Simulation summary

We ran optB88-vdW//rev-vdW-DF2 on the reaction HCOOH* → CHOH* + O* on Ru(0001) precovered with 5.9 CH3 per nm² (1.02 nm² cell) (remark: the same calculation in rev-vdW-DF2 missed its lab check on clean surfaces' barriers; any barrier to entering the layer is left out) and found that its energy of the transition state relative to the gas-phase reactant is 0.07 eV.
We ran optB88-vdW//rev-vdW-DF2 on the reaction HCHO* → HCO* + H* on Mo(110) precovered with 2.7 CH2CHCH2 per nm² (1.12 nm² cell) (remark: the same calculation in rev-vdW-DF2 missed its lab check on clean surfaces' barriers; any barrier to entering the layer is left out) and found that its energy of the transition state relative to the gas-phase reactant is -1.68 eV.
We ran RPBE//rev-vdW-DF2 on the reaction BH3* → BH2* + H* on Rh(111) precovered with 1.3 hfac per nm² (1.57 nm² cell, hfac: hexafluoroacetylacetonate) (remark: any barrier to entering the layer is left out) and found that its energy of the transition state relative to the gas-phase reactant is -1.93 eV.